Simulation summary

We ran RPBE ΔSCF on r²SCAN+rVV10 geometries on a surface Ir atom (bonded to 9 Ir, and to Cl of the adsorbate; 0.1 Å above the adsorbate-free surface's top heavy atom; one of 2 alike) beside intact adsorbed TiCl4 on bare Ir(111) (coverage 0.98 per nm²) (remark: its lab check passed, but had no case like this) and found that its Ir 4f7/2 XPS peak position on a Fermi-referenced binding-energy scale calibrated with one measured line is 60.60 eV and its Ir 4f7/2 core-level shift with respect to the substrate line is -0.21 eV.